DFT results

SiO2 on (001) silicon, Si atom (bonded to 3 O at 1.61 to 1.64 Å and 1 N at 1.71 Å; bonded to the added N; 3.2 Å into the amorphous SiO2 from the interface) at a Si dangling bond (backed by three O) with added NH2 (charge 0; 2.7 Å into the amorphous SiO2 from the interface) in a stack | PBEsol ΔSCF on HSE06 geometries (remark: atoms' shifts narrowly missed their lab check; one small model of the interface; the frozen core made Si's shifts 12% too large in test molecules; includes this model's interface dipole) | Si 2p binding energy minus its mean over interior atoms of the silicon without the defect 3.32 eV | initial-state component of the Si 2p binding-energy shift, referenced to the average peak position inside the pristine silicon 1.16 eV | final-state component of the Si 2p CLS (vs. defect-free Si interior average) 2.16 eV